## Au3Cu4 (space group I4/mmm)
r2SCAN results
number of electrons in occupied 3d states per Cu atom: 9.8
copper 3d band centre (filled states only, Fermi level at zero): -2.69 eV
number of electrons in occupied 5d states per Au atom: 9.8
gold 5d band centre (filled states only, Fermi level at zero): -4.65 eV

## CaN2Sn3Sr6 (space group Cmmm)
r2SCAN results
Sr 4d projected DOS at the Fermi level (states/eV per Sr atom): 0.060
Ca 3d projected DOS at the Fermi level (states/eV per Ca atom): 0.021
Sn 5s projected DOS at the Fermi level (states/eV per Sn atom): 0.027
Sn 5p projected DOS at the Fermi level (states/eV per Sn atom): 0.19
N 2p projected DOS at the Fermi level (states/eV per N atom): 0.043

## Fe4Si2Tm (space group Pnnm)
r2SCAN results
density of states at the Fermi level: 0.41 per eV per atom

## ordered Zr0.25Ti0.75As (space group P3m1)
r2SCAN results
E_f: -1.1 eV/atom

## Ga3Ni5 (space group Pbam)
r2SCAN results
real part of the relative permittivity at 633 nm: -9.1
imaginary part of the relative permittivity at 633 nm: 18

## O12Pb3Yb4 (space group P-1)
r2SCAN results
NN Pb–O separation: 2.12 Å
NN Yb–O separation: 2.19 Å

## Al6CrZr (space group P4/mmm)
r2SCAN results
volume per atom: 16 Å3/atom

## Br6Cs3In (space group P42/m)
r2SCAN+rVV10 shifted to the HSE06 gap results
absorption threshold for vertical transitions at α = 1 μm⁻¹: 4.03 eV
calculated optical absorption onset relative to Eg: 0.20 eV
absorption threshold for vertical transitions at α = 10 μm⁻¹: 4.48 eV
α at 589 nm (direct transitions only): 0.00 per μm
ideal PCE at 0.5 μm absorber thickness (direct transitions only): 0.0 %

## HgPd6Th (space group P4/mmm)
r2SCAN results
NN Pd–Hg separation: 2.87 Å
nearest-neighbour spacing d(Pd–Pd): 2.87 Å
NN Th–Pd separation: 2.92 Å

## AsSnTe3 (space group R3m)
r2SCAN+rVV10 results
average Bader volume per Sn atom: 22.7 Å3
average Bader volume per As atom: 21.1 Å3
average Bader volume per Te atom: 35.1 Å3

## Cu4Sc3Si2Sn2 (space group Immm)
r2SCAN results
interband ε2 averaged over 800–2500 nm: 21

## C8H8Br2 (space group P21/c)
HSE06 results
calculated band gap Eg: 4.6 eV

## B6RuY2 (space group Pbam)
r2SCAN results
stiffness coefficient c44: 185 GPa
stiffness coefficient c55: 191 GPa
stiffness coefficient c66: 210 GPa

## C17H9Cl2NO3Zn (space group P-1)
r2SCAN+rVV10 results
NN H–C separation: 1.08 Å
NN C–O separation: 1.25 Å
NN N–C separation: 1.34 Å
nearest-neighbour spacing d(C–C): 1.36 Å
NN N–Zn separation: 2.11 Å
NN Zn–Cl separation: 2.23 Å

## yttrium oxide bromide (space group P4/nmm)
r2SCAN+rVV10 results
stiffness coefficient c11: 154 GPa
stiffness coefficient c12: 37.5 GPa
stiffness coefficient c13: 20.1 GPa
stiffness coefficient c33: 27.8 GPa
stiffness coefficient c44: 19.0 GPa
stiffness coefficient c66: 56.4 GPa

## ordered Mg0.5Cd0.5O (space group I-42d)
r2SCAN + spin-orbit coupling results
energy separation of the spin-split valence bands: 0.00 meV
spin splitting ΔCB: 0.00 meV

## In5Mg4Zn2 (space group P2/m)
r2SCAN results
E_f: -0.1 eV/atom

## MgRhSc (space group I4mm)
r2SCAN results
CIE 1976 lightness: 73
CIE 1976 a* coordinate: 1
yellowness (b*): 4
CIE 1976 a,b chroma: 4

## ordered SrAu3In0.5Al0.5 (space group C2/m)
r2SCAN results
ε2 at 0.5 eV excluding the intraband (Drude) term: 83
ε2 at 0.75 eV excluding the intraband (Drude) term: 41
ε2 at 1 eV excluding the intraband (Drude) term: 33
ε2 at 1.25 eV excluding the intraband (Drude) term: 32
ε2 at 1.5 eV excluding the intraband (Drude) term: 20
ε2 at 2 eV excluding the intraband (Drude) term: 13

## C18H8CuF4N2O4 (space group P-1)
r2SCAN+rVV10 shifted to the HSE06 gap results
absorption threshold for vertical transitions at α = 1 μm⁻¹: 3.80 eV
calculated optical absorption onset relative to Eg: 0.09 eV
absorption threshold for vertical transitions at α = 10 μm⁻¹: 4.91 eV
α at 589 nm (direct transitions only): 0.00 per μm
ideal PCE at 0.5 μm absorber thickness (direct transitions only): 0.2 %

## As6ScSr3Zr2 (space group C2/m)
r2SCAN+rVV10 results
average Bader volume per Sr atom: 19.0 Å3
average Bader volume per Sc atom: 11.5 Å3
average Bader volume per Zr atom: 14.7 Å3
average Bader volume per As atom: 33.4 Å3

## Al4NiPd3 (space group P4/mmm)
r2SCAN results
dip position in the reflection spectrum: 510 nm
minimum reflectance of the dip: 27 %

## Y2Fe2Si2C (space group C2/m)
r2SCAN results
average Bader volume per Y atom: 14.6 Å3
average Bader volume per Fe atom: 13.6 Å3
average Bader volume per Si atom: 19.9 Å3
average Bader volume per C atom: 13.5 Å3

## Ga3HoRu (space group Pm-3m)
r2SCAN results
NN Ru–Ga separation: 2.64 Å
NN Ho–Ga separation: 2.93 Å

## Cl6Fe2Mn (space group Ibam)
r2SCAN+U+rVV10 results
average Bader volume per Mn atom: 13.8 Å3
average Bader volume per Fe atom: 11.2 Å3
average Bader volume per Cl atom: 27.2 Å3

## NaRb2S4Ta (space group P-1)
r2SCAN+rVV10 results
number of electrons in occupied 4p states per Rb atom: 6.0
band center ε_4p − E_VBM of occupied Rb states: -10.05 eV
number of electrons in occupied 5d states per Ta atom: 3.6
number of electrons in occupied 3p states per S atom: 4.9
band center ε_3p − E_VBM of occupied S states: -1.63 eV

## Sr2FeZrO6 (space group Fm-3m)
r2SCAN+U results
largest spin magnetic moment in an atom-centered sphere: 3.55 Bohr magnetons

## C5H5N9O6 (space group P-1)
r2SCAN+rVV10 results
energy above the ground-state hull: 607 meV atom⁻¹
cohesive energy (E_coh): 4.47 eV/atom
ρ: 1.88 g/cm3

## K2O19Si8Zn2 (space group C2)
r2SCAN shifted to the HSE06 gap results
absorption threshold for vertical transitions at α = 1 μm⁻¹: 6.45 eV
calculated optical absorption onset relative to Eg: 0.24 eV
absorption threshold for vertical transitions at α = 10 μm⁻¹: 8.35 eV
α at 589 nm (direct transitions only): 0.00 per μm
ideal PCE at 0.5 μm absorber thickness (direct transitions only): 0.0 %

## Cr5GaRh6 (space group Immm)
r2SCAN results
average Bader volume per Cr atom: 10.3 Å3
average Bader volume per Rh atom: 16.7 Å3
average Bader volume per Ga atom: 11.3 Å3

## Au3Bi3Sr (space group P63/m)
r2SCAN+rVV10 results
number of electrons in occupied 5d states per Au atom: 9.7
gold 5d band centre (filled states only, Fermi level at zero): -4.85 eV
number of electrons in occupied 6s states per Bi atom: 1.9
bismuth 6s band centre (filled states only, Fermi level at zero): -11.03 eV
number of electrons in occupied 6p states per Bi atom: 3.4
bismuth 6p band centre (filled states only, Fermi level at zero): -3.04 eV

## Ag2O4Sb (space group P4122)
r2SCAN results
Vzz at the Sb nucleus: -4.71 ×10²¹ V/m²
Sb quadrupolar asymmetry parameter ηQ: 0.76
unsigned quadrupole coupling constant (QCC) of Sb: 61.9 MHz
highest-frequency Sb NQR line: 17.0 MHz